Formula & System & Functional & Remark & ΔEB(Na 1s) relative to Na_Zn (q = -1) [eV] & Initial-state contribution to the Na 1s core-level shift relative to substitutional Na on the Zn site in charge state -1 [eV] & Final-state screening term in ΔEB(Na 1s) relative to Na_Zn(q = -1) [eV] \\
\hline
zinc blende ZnS & Cl_S-Na_Zn pair, charge 0, atom: Na with 1 Cl at 2.55 Å and 3 S at 2.56 Å, part of the defect & r2SCAN ΔSCF & such values missed their lab check, which had only other elements & 0.93 & 0.82 & 0.11 \\